Simulation summary

Task: estimate the HISS result for P on O's site in wurtzite ZnO (P63mc) (net spin 1 μB at charge +4 and 0 μB at charge +3) (remark: it has rearranged away from the named sites; one charge is never the lowest (negative U); the same atoms are lower as another defect; an unsure charge correction; one vibration describes it poorly; such barriers missed their lab check, and real ones can be far lower).
Answer: Marcus-theory energy barrier to electron capture, initial charge +4 0.15 eV, ΔEb for hole capture, q = +3 (classical, from potential energy curves along the configuration coordinate) 0.00 eV and nonradiative hole capture barrier in the Marcus approximation, charge state +3 before capture 0.00 eV